Co1 Mn2 N2 in #139 by r²SCAN => nearest neighbours (Co–N) 1.82 Å, nearest neighbours (Mn–N) 2.08 Å
Bi2 Ca1 Cu1 in #129 by r²SCAN+rVV10 => nearest neighbours (Cu–Bi) 2.72 Å, nearest neighbours (Bi–Bi) 3.20 Å, nearest neighbours (Ca–Cu) 3.24 Å
Ga4 Hf1 Mn2 in #139 by r²SCAN => nearest neighbours (Ga–Ga) 2.52 Å, nearest neighbours (Mn–Mn) 2.60 Å, nearest neighbours (Hf–Ga) 2.76 Å
F6 Hg2 Li1 Na1 in #148 by r²SCAN => nearest neighbours (Li–F) 2.00 Å, nearest neighbours (Hg–F) 2.20 Å, nearest neighbours (Na–F) 2.23 Å
BaCoIrP2 in I-4m2 by r²SCAN => nearest neighbours (Co–P) 2.29 Å, nearest neighbours (Ir–P) 2.29 Å, nearest neighbours (Ba–P) 3.34 Å
LaAu5 in F-43m by r²SCAN => nearest neighbours (Au–Au) 2.77 Å, nearest neighbours (La–Au) 3.27 Å
Cs7 Na1 Si8 in #205 by r²SCAN => nearest neighbours (Si–Si) 2.39 Å, nearest neighbours (Na–Si) 2.98 Å, nearest neighbours (Cs–Si) 3.65 Å
C14H15FN2O2S in #2 by r²SCAN+rVV10 => nearest neighbours (H–N) 1.02 Å, nearest neighbours (C–H) 1.08 Å, nearest neighbours (C–O) 1.22 Å, nearest neighbours (C–N) 1.33 Å, nearest neighbours (C–F) 1.35 Å, nearest neighbours (C–C) 1.36 Å
SrCr5Se8 in Cm by r²SCAN => nearest neighbours (Cr–Se) 2.47 Å, nearest neighbours (Sr–Se) 3.19 Å
Ca2 Na2 S6 U1 in #12 by r²SCAN+rVV10 => nearest neighbours (U–S) 2.55 Å, nearest neighbours (Ca–S) 2.79 Å, nearest neighbours (Na–S) 2.86 Å
green phase BaYb2CuO5 by r²SCAN => nearest neighbours (Cu–O) 1.96 Å, nearest neighbours (Yb–O) 2.24 Å, nearest neighbours (Ba–O) 2.60 Å
C11H12Cl2N6O in #2 by r²SCAN+rVV10 => nearest neighbours (H–N) 1.01 Å, nearest neighbours (C–H) 1.08 Å, nearest neighbours (C–O) 1.25 Å, nearest neighbours (C–N) 1.31 Å, nearest neighbours (C–C) 1.39 Å, nearest neighbours (C–Cl) 1.72 Å
Yb2Fe12P7 in P-6 by r²SCAN => nearest neighbours (Fe–P) 2.25 Å, nearest neighbours (Yb–P) 2.77 Å
Ac2 Co1 Mn1 O6 in #225 by r²SCAN+U => nearest neighbours (Mn–O) 1.91 Å, nearest neighbours (Co–O) 2.03 Å, nearest neighbours (Ac–O) 2.79 Å
Cd1 O4 Rb2 Th1 in #10 by r²SCAN => nearest neighbours (Th–O) 2.31 Å, nearest neighbours (Cd–O) 2.40 Å, nearest neighbours (Rb–O) 2.82 Å
Ho2 Zn17 in #166 by r²SCAN => nearest neighbours (Zn–Zn) 2.51 Å, nearest neighbours (Ho–Zn) 3.05 Å
Fr3Cm(PO4)2 in P-3m1 by r²SCAN => nearest neighbours (P–O) 1.53 Å, nearest neighbours (Cm–O) 2.35 Å, nearest neighbours (Fr–O) 3.04 Å
Ag1 Mg3 Ni2 in #123 by r²SCAN => nearest neighbours (Mg–Ni) 2.62 Å, nearest neighbours (Mg–Ag) 2.89 Å
Y4GaSnO in Cmcm by r²SCAN => nearest neighbours (Y–O) 2.29 Å, nearest neighbours (Y–Ga) 3.00 Å, nearest neighbours (Y–Sn) 3.17 Å
Br8 Cd2 Tc1 in #12 by r²SCAN+rVV10 => nearest neighbours (Tc–Br) 2.52 Å, nearest neighbours (Cd–Br) 2.66 Å
ScMg2Cu9 in R-3m by r²SCAN => nearest neighbours (Cu–Cu) 2.43 Å, nearest neighbours (Sc–Cu) 2.82 Å, nearest neighbours (Mg–Cu) 2.84 Å
Mo8 Ta1 W3 in #71 by r²SCAN => nearest neighbours (Mo–Mo) 2.71 Å, nearest neighbours (W–Mo) 2.74 Å, nearest neighbours (Ta–Mo) 2.75 Å
LuB6O9(OH)3 in R3c by r²SCAN => nearest neighbours (H–O) 0.98 Å, nearest neighbours (B–O) 1.36 Å, nearest neighbours (Lu–O) 2.29 Å
Ag1 Rh1 Zn4 in #12 by r²SCAN => nearest neighbours (Zn–Zn) 2.57 Å, nearest neighbours (Rh–Zn) 2.59 Å, nearest neighbours (Ag–Zn) 2.71 Å
Sc2Pd6Ga in R-3m by r²SCAN => nearest neighbours (Pd–Ga) 2.39 Å, nearest neighbours (Sc–Pd) 2.87 Å
Cu1 Ga1 Ti1 Zr1 in #216 by r²SCAN => nearest neighbours (Ti–Cu) 2.78 Å, nearest neighbours (Zr–Cu) 2.78 Å, nearest neighbours (Zr–Ga) 2.78 Å
Ca2 O6 Ta1 V1 in #2 by r²SCAN+U => nearest neighbours (Ta–O) 1.97 Å, nearest neighbours (V–O) 1.98 Å, nearest neighbours (Ca–O) 2.33 Å
As1 Cs1 F6 Fe1 in #5 by r²SCAN+U => nearest neighbours (As–F) 1.81 Å, nearest neighbours (Fe–F) 1.92 Å, nearest neighbours (Cs–F) 2.95 Å
Ba1 O4 Pd1 Sr1 in #107 by r²SCAN => nearest neighbours (Pd–O) 2.01 Å, nearest neighbours (Ba–O) 2.54 Å, nearest neighbours (Sr–O) 2.54 Å
Pd9 Ti2 Zr1 in #123 by r²SCAN => nearest neighbours (Pd–Pd) 2.75 Å, nearest neighbours (Ti–Pd) 2.75 Å, nearest neighbours (Zr–Pd) 2.78 Å
Ba1 Mn4 Sb12 in #204 by r²SCAN+rVV10 => nearest neighbours (Mn–Sb) 2.73 Å, nearest neighbours (Ba–Sb) 3.61 Å
Y4CBiSb in Cmcm by r²SCAN+rVV10 => nearest neighbours (Y–C) 2.39 Å, nearest neighbours (Y–Bi) 3.16 Å, nearest neighbours (Y–Sb) 3.16 Å